PBEsol+DMFT gives VSn₄S₁₀ (No. 164) (in the VSn₄Se₁₀ lattice) a largest persistent d-electron local moment in the paramagnet of 1.389 Bohr magnetons, a largest equal-time local magnetic moment of any d shell of 2.084 Bohr magnetons and a ratio of the quasiparticle effective mass to the band mass of 2.693.
DFT (r2SCAN) predicts that Ba5N2SeS (Cm) (remark: doubtful: two programs disagree under PBEsol) has a hole effective mass mh* harmonically averaged over directions of 1.138 m_0.
DFT (r2SCAN) predicts that NbW₂ (No. 227) (in the ZrW₂ lattice) has a bulk elastic modulus of 200 GPa.
DFT-PBEsol predicts that Mo2Co5Ir (Amm2) has a net spin moment of 0.18 Bohr magnetons per atom.
PBEsol+D3(BJ) gives ordered Cs₀.₇₅Na₀.₂₅S (No. 71) a mean atomic volume of 31.8 Å^3/atom.
PET-OMat-S (machine-learned potential) predicts that PtCu2Al3 (P-3m1) has a C44 of 30.60 GPa, a VRH Poisson's ratio of 0.401, a longitudinal wave velocity of the polycrystalline aggregate of 4.652 km/s, a polycrystalline shear wave velocity of 1.893 km/s and a Debye characteristic temperature from elastic data of 266.3 K.
PET-OMAD-S (machine-learned potential) predicts that Sr₂Ag₂PSb (No. 187) (+4.5% (101̄0) biaxial strain) has an energy relative to the unstrained structure of 28.02 meV atom⁻¹ and a half-trace of the in-plane stress tensor (compression negative) of 3.556 GPa.
DFT (r2SCAN) gives MnNiF₆ (No. 148) a bulk elastic modulus of 40 GPa.
MS0 predicts that Ca₂AuO₂Cl (No. 166) (+1% (0001) biaxial strain) (remark: doubtful) has a hole effective mass mh* harmonically averaged over directions of 7.427 m_0.
v2-sregTM gives NbV₇B₈ (No. 5) (+1% (001) biaxial strain) a theoretical energy band gap of 0.00 eV.
hybrid DFT (HSE06) gives Sn₂VMo₂S₁₀ (No. 164) an electronic DOS in a window of about ±0.4 eV centered on the Fermi energy of 0.202 states/eV per atom, a spin polarisation near the Fermi level of 7.07 % and a largest local magnetic moment (spin contribution) of 1.222 Bohr magnetons.
TASK predicts that CHBr₃ (No. 173) (P = 8 GPa) has a theoretical energy band gap of 4.10 eV.